Computed values

Task: estimate the r2SCAN+D3(BJ) result for Mo4S4Se3Te [Pm].
Answer: mean distance from Mo to its 6 nearest neighbours 2.489 Å

Task: estimate the rev-vdW-DF2 result for Mo2W2SeTe7 [Pm] (1 + 1 superlattice).
Answer: mean distance from Mo to its 6 nearest neighbours 2.690 Å and mean distance from W to its 6 nearest neighbours 2.732 Å